[DFT (r2SCAN)] cubic Cu₃Ga₃Al₄ (space group Im-3m): enthalpy of formation = -0.02 eV/atom